| formula | symmetry | functional | result |
|---|---|---|---|
| AlBN2 | Pmc21 | HSE06 | calculated smallest direct gap 6.082 eV |
| SrCuPtGa2 | I-4m2 | optPBE-vdW | energy of formation -0.57 eV/atom |